Simulation summary

monoclinic Ge$_{2}$S$_{3}$Sn$_{2}$Te$_{3}$ (P2$_{1}$) by PBE0 (remark: doubtful: it includes the strain energy of another functional's geometry) -> ΔH$_{mix}$ relative to SnGeS$_{3}$ (P21/c) and SnGeTe$_{3}$ (P21/c) 19.22 meV atom⁻¹